With HSE06, we obtain for Ba at the Mg position in ordered Mg0.5Zn0.5O (#26) (ordered alloy) a Ba–O nearest-neighbour bond length for charge +1 of 2.37 Å, a Ba displacement from the ideal lattice site, charge state +1 of 0.17 Å, a Ba–O nearest-neighbour bond length for charge 0 of 2.40 Å and a Ba displacement from the ideal lattice site, charge state 0 of 0.13 Å.